{"formula": "amorphous In-Ga-Zn oxide (In:Ga:Zn = 1:3:6)", "case": "O vacancy (charge +1; the missing O was bonded to 2 Ga and 1 Zn; nearest metals Ga at 1.6 Å, Ga at 1.8 Å, Zn at 2.5 Å, Ga at 3.4 Å and Zn at 3.5 Å)", "xc": "r2SCAN", "remark": "not checked against measurements; a learned potential made the glass; this form is never the stable one in HSE06", "In, Ga and H hyperfine-induced ESR width (SD of the full spectrum about its centre) [mT]": 41.3, "rms width of the whole ESR spectrum from In, Ga and H hyperfine coupling with the dominant nucleus omitted [mT]": 18.7, "spin participation number divided by the number of atoms in the cell (N ≈ 150)": 0.061}
{"formula": "amorphous InGaZnO4 (a-InGaZnO4)", "case": "O vacancy holding one H (charge 0; as H on metal; the missing O was bonded to 2 Ga and 1 Zn; nearest metals Ga at 1.9 Å, Zn at 2.5 Å, Ga at 2.9 Å, Ga at 3.0 Å and In at 3.6 Å)", "xc": "LAK on r²SCAN geometries", "remark": "not checked against measurements; a learned potential made the glass; this form is never the stable one in HSE06", "In, Ga and H hyperfine-induced ESR width (SD of the full spectrum about its centre) [mT]": 90.5, "rms width of the whole ESR spectrum from In, Ga and H hyperfine coupling with the dominant nucleus omitted [mT]": 4.1, "spin participation number divided by the number of atoms in the cell (N ≈ 170)": 0.035}
{"formula": "amorphous oxide of Ga and Zn in the atomic ratio 1:1", "case": "O vacancy holding one H (charge 0; as H on metal; the missing O was bonded to 2 Ga and 2 Zn; nearest metals Ga at 1.6 Å, Ga at 1.7 Å, Zn at 2.1 Å, Zn at 2.4 Å and Zn at 2.9 Å)", "xc": "HSE06 on r²SCAN geometries", "remark": "not checked against measurements; a learned potential made the glass; this form is never the stable one in HSE06", "In, Ga and H hyperfine-induced ESR width (SD of the full spectrum about its centre) [mT]": 33.2, "rms width of the whole ESR spectrum from In, Ga and H hyperfine coupling with the dominant nucleus omitted [mT]": 5.0, "spin participation number divided by the number of atoms in the cell (N ≈ 160)": 0.061}
{"formula": "amorphous Ga2O3 (a-Ga2O3)", "case": "O vacancy (charge +1; the missing O was bonded to 2 Ga; nearest metals Ga at 1.8 Å, Ga at 1.9 Å, Ga at 2.6 Å, Ga at 3.6 Å and Ga at 3.6 Å)", "xc": "r2SCAN", "remark": "not checked against measurements; a learned potential made the glass; the structure isn't a minimum in HSE06; this form is never the stable one in HSE06", "In, Ga and H hyperfine-induced ESR width (SD of the full spectrum about its centre) [mT]": 83.0, "rms width of the whole ESR spectrum from In, Ga and H hyperfine coupling with the dominant nucleus omitted [mT]": 9.7, "spin participation number divided by the number of atoms in the cell (N ≈ 180)": 0.029}
{"formula": "amorphous oxide of Ga and Zn in the atomic ratio 5:1", "case": "O vacancy holding two H (charge +1; as unbonded H and H on metal; the missing O was bonded to 3 Ga; nearest metals Ga at 1.7 Å, Ga at 2.1 Å, Ga at 2.5 Å, Ga at 3.0 Å and Ga at 3.4 Å)", "xc": "LAK on r²SCAN geometries", "remark": "not checked against measurements; a learned potential made the glass; this form is never the stable one in HSE06", "In, Ga and H hyperfine-induced ESR width (SD of the full spectrum about its centre) [mT]": 23.4, "rms width of the whole ESR spectrum from In, Ga and H hyperfine coupling with the dominant nucleus omitted [mT]": 4.9, "spin participation number divided by the number of atoms in the cell (N ≈ 170)": 0.018}
{"formula": "a-InGaZnO (In:Ga:Zn = 1:2:1)", "case": "O vacancy holding one H (charge 0; as H on metal; the missing O was bonded to 1 In and 2 Ga; nearest metals In at 1.5 Å, Ga at 1.8 Å, Zn at 2.3 Å, Ga at 2.8 Å and Zn at 3.7 Å)", "xc": "HSE06 on r²SCAN geometries", "remark": "not checked against measurements; a learned potential made the glass; this form is never the stable one in HSE06", "In, Ga and H hyperfine-induced ESR width (SD of the full spectrum about its centre) [mT]": 333.4, "rms width of the whole ESR spectrum from In, Ga and H hyperfine coupling with the dominant nucleus omitted [mT]": 19.1, "spin participation number divided by the number of atoms in the cell (N ≈ 170)": 0.044}
{"formula": "amorphous In-Zn oxide (In:Zn = 1:5)", "case": "O vacancy holding one H (charge 0; as H on metal; the missing O was bonded to 1 In and 2 Zn; nearest metals In at 1.7 Å, Zn at 2.2 Å, Zn at 2.5 Å, Zn at 2.6 Å and Zn at 3.1 Å)", "xc": "LAK on r²SCAN geometries", "remark": "not checked against measurements; a learned potential made the glass; this form is never the stable one in HSE06", "In, Ga and H hyperfine-induced ESR width (SD of the full spectrum about its centre) [mT]": 468.0, "rms width of the whole ESR spectrum from In, Ga and H hyperfine coupling with the dominant nucleus omitted [mT]": 2.2, "spin participation number divided by the number of atoms in the cell (N ≈ 150)": 0.043}
{"formula": "amorphous oxide of In and Ga in the atomic ratio 1:5", "case": "O vacancy (charge +1; the missing O was bonded to 2 In and 2 Ga; nearest metals Ga at 2.1 Å, In at 2.2 Å, In at 2.2 Å, Ga at 2.6 Å and Ga at 3.1 Å)", "xc": "LAK on r²SCAN geometries", "remark": "not checked against measurements; a learned potential made the glass; this form is never the stable one in HSE06", "In, Ga and H hyperfine-induced ESR width (SD of the full spectrum about its centre) [mT]": 227.9, "rms width of the whole ESR spectrum from In, Ga and H hyperfine coupling with the dominant nucleus omitted [mT]": 126.0, "spin participation number divided by the number of atoms in the cell (N ≈ 180)": 0.065}
{"formula": "a-InGaZnO (In:Ga:Zn = 1:1:4)", "case": "interstitial H (charge 0; as H on metal; nearest metals Zn at 1.7 Å, Zn at 1.7 Å, Zn at 3.3 Å, Ga at 3.4 Å and In at 3.5 Å)", "xc": "r2SCAN", "remark": "not checked against measurements; a learned potential made the glass; the structure isn't a minimum in HSE06; this form is never the stable one in HSE06", "In, Ga and H hyperfine-induced ESR width (SD of the full spectrum about its centre) [mT]": 11.2, "rms width of the whole ESR spectrum from In, Ga and H hyperfine coupling with the dominant nucleus omitted [mT]": 8.1, "spin participation number divided by the number of atoms in the cell (N ≈ 160)": 0.083}
{"formula": "a-InGaZnO (In:Ga:Zn = 1:4:1)", "case": "O vacancy holding one H (charge 0; with one electron trapped on metals)", "xc": "r2SCAN", "remark": "not checked against measurements; a learned potential made the glass; such forms are almost never the stable ones; some sites may ionize in a larger cell; some sites aren't minima in HSE06", "standard deviation of the full EPR spectrum due to In, Ga and H hyperfine coupling, averaged over 8 sites [mT]": 167.9, "minimum standard deviation of the full EPR spectrum due to In, Ga and H hyperfine coupling among 8 sites [mT]": 70.2, "total In, Ga and H hyperfine broadening of the ESR signal (1σ), highest of 8 sites [mT]": 515.1, "1σ spread over 8 sites in the rms width of the full EPR spectrum due to In, Ga and H hyperfine splittings [mT]": 144.6}
{"formula": "amorphous oxide of Ga and Zn in the atomic ratio 2:1", "case": "O vacancy (charge +1; the missing O was bonded to 3 Ga; nearest metals Ga at 1.8 Å, Ga at 1.9 Å, Ga at 2.7 Å, Ga at 3.4 Å and Zn at 3.4 Å)", "xc": "LAK on r²SCAN geometries", "remark": "not checked against measurements; a learned potential made the glass; this form is never the stable one in HSE06", "In, Ga and H hyperfine-induced ESR width (SD of the full spectrum about its centre) [mT]": 69.4, "rms width of the whole ESR spectrum from In, Ga and H hyperfine coupling with the dominant nucleus omitted [mT]": 44.1, "spin participation number divided by the number of atoms in the cell (N ≈ 170)": 0.053}